Q: What does r2SCAN give for cubic PtIrSr₆Ba₂ (#225)?
A: The incompressibility is 23 GPa.

Q: What does r2SCAN give for monoclinic RhCuSe₄ (#10)?
A: The incompressibility is 50 GPa.

Task: estimate the r2SCAN result for orthorhombic Ta₂TiGe₆ (#21).
Answer: incompressibility 152 GPa

Q: What does r2SCAN give for monoclinic Zn₇MgO₈ (#8)?
A: The incompressibility is 147 GPa.

Q: What does r2SCAN give for orthorhombic Co₂LaSbN (#63)?
A: The incompressibility is 118 GPa.

Task: estimate the r2SCAN result for trigonal AlAu₃Sc₂ (#164).
Answer: incompressibility 120 GPa

Q: What does r2SCAN give for rhombohedral AlInZn₂Y₄ (#166)?
A: The incompressibility is 65 GPa.

Task: estimate the r2SCAN result for LiInSiO4 (Pnma).
Answer: incompressibility 112 GPa

Task: estimate the r2SCAN result for Rh6B2P (C2/m).
Answer: incompressibility 232 GPa

Q: What does r2SCAN give for orthorhombic niobium monoboride (#62)?
A: The incompressibility is 273 GPa.

Q: What does r2SCAN give for tetragonal PtFeTi₂ (#123)?
A: The incompressibility is 168 GPa.

Q: What does r2SCAN give for Bi12O16(PO4) (I23)?
A: The incompressibility is 57 GPa.

Task: estimate the r2SCAN result for V2CrGe (P42/mmc).
Answer: incompressibility 159 GPa

Task: estimate the r2SCAN result for tetragonal AlZnHfSc (#99).
Answer: incompressibility 101 GPa

Q: What does r2SCAN+rVV10 give for triclinic C₃₀H₃₀Gd₂N₂O₁₆ (#2)?
A: The incompressibility is 24 GPa.

Task: estimate the r2SCAN result for cubic Ir₇V (#225).
Answer: incompressibility 356 GPa

Task: estimate the r2SCAN+rVV10 result for tetragonal GaHg₂CuTe₄ (#121).
Answer: incompressibility 49 GPa

Q: What does r2SCAN give for tetragonal Al₄Zn₃AuY₂ (#115)?
A: The incompressibility is 91 GPa.

Q: What does r2SCAN+rVV10 give for monoclinic VO₃ (#12)?
A: The incompressibility is 39 GPa.

Q: What does r2SCAN give for tetragonal ZnCuNiV (#99)?
A: The incompressibility is 158 GPa.

Q: What does r2SCAN+rVV10 give for rhombohedral platinum sesquisulfide (#166)?
A: The incompressibility is 60 GPa.

Q: What does r2SCAN give for Hf2PdPt (Amm2)?
A: The incompressibility is 175 GPa.

Task: estimate the r2SCAN result for orthorhombic CrCeB₄ (#55).
Answer: incompressibility 198 GPa

Task: estimate the r2SCAN result for Mg3PN (P4/mbm).
Answer: incompressibility 99 GPa

Task: estimate the r2SCAN result for cubic Au₅Ca (#216).
Answer: incompressibility 114 GPa

Task: estimate the r2SCAN result for tetragonal Zn₂Mn₆CN (#123).
Answer: incompressibility 118 GPa

Q: What does r2SCAN give for tetragonal Zn₂Au₂Sb (#139)?
A: The incompressibility is 99 GPa.

Q: What does r2SCAN give for monoclinic AuBi₃O₆ (#10)?
A: The incompressibility is 89 GPa.

Measurements on Al2Si2O9H4 (kaolinite, P1) find a bulk modulus of 47.9 GPa.
Task: estimate the r2SCAN+rVV10 result for monoclinic Al₂Si₂O₉H₄ (#9).
Answer: incompressibility 50 GPa

Q: What does r2SCAN+rVV10 give for trigonal MoW₃Te₂Se₂S₄ (#156)?
A: The incompressibility is 54 GPa.

Task: estimate the r2SCAN result for tetragonal PdNiSc₂C (#123).
Answer: incompressibility 140 GPa

Task: estimate the r2SCAN+rVV10 result for C21H13CdNO4 (P-1).
Answer: incompressibility 21 GPa